The (10-10) face of trigonal intermetallic Ca2IrZn6 (P-3m1, No. 164) (9.6 Å film) was studied in PBEsol, where its surface energy per unit area equals 0.88 J/m2.

Within r²SCAN, the (100) face of tetragonal intermetallic Nb2Ir2In (P4/mbm, No. 127) (11.5 Å film) is found to have a surface energy per unit area of 2.36 J/m2.